Within r2SCAN+U, Cr4OF11 in P2 is found to have an effective density of valence states at 300 K of 1.4e+21 per cm³, a distance to the next valence band of its spin of 0.27 eV and a distance to the valence top of the other spin of 2.04 eV. LaY2Au2 in P4/mbm was studied in r2SCAN meta-GGA, where its formation energy equals -0.71 eV/atom. Within r2SCAN+rVV10, C8H32Mg2N2O24 in P-1 is found to have an electrons per atom (filled shells, N 2p) of 3.3, a band centre from the valence band top (filled shells, N 2p) of -3.70 eV, an electrons per atom (filled shells, H 1s) of 0.4, a band centre from the valence band top (filled shells, H 1s) of -6.76 eV, an electrons per atom (filled shells, C 2p) of 2.0 and a band centre from the valence band top (filled shells, C 2p) of -5.41 eV. Within r2SCAN with spin–orbit coupling, TiFeNi6 in P4/mmm is found to have a spin magnetisation of 0.69 T. Ba3PdAg3 in C2/m was studied in r2SCAN meta-GGA, where its resistivity times mean free path along worst axis equals 37.3 ×10⁻¹⁶ Ω m². Cs2NiCdH6 in Fm-3m was studied in HSE06 hybrid DFT, where its computed band gap equals 2.36 eV. KBaCuBr4 in P2_1/m was studied in HSE06 hybrid DFT, where its computed least direct gap equals 3.99 eV and its computed band gap with spin-orbit coupling equals 3.95 eV. Sc4Pd2In5 in P2/m was studied in r2SCAN meta-GGA, where its reflectance (450 nm) equals 47 %, its reflectance (550 nm) equals 54 %, its reflectance (633 nm) equals 58 % and its reflectance (650 nm) equals 58 %.